delta-ZrH2 [Fm-3m], r2SCAN structure | HSE06 + Boltzmann transport with a constant relaxation time (remark: the same calculation in r2SCAN missed its lab check on Hall coefficients for a constant mean free path; the lattice has imaginary phonons at 295 K in one or more functionals) | ordinary weak-field Hall coefficient at 295 K (negative if electron-like): -1.20 ×10⁻¹⁰ m³/C
YHg [Pm-3m], r2SCAN structure | LAK + Boltzmann transport with a constant mean free path (remark: the same calculation in r2SCAN missed its lab check; the mean Hall coefficient's sign depends on the scattering that is assumed) | ordinary weak-field Hall coefficient at 295 K (negative if electron-like): 1.05 ×10⁻¹⁰ m³/C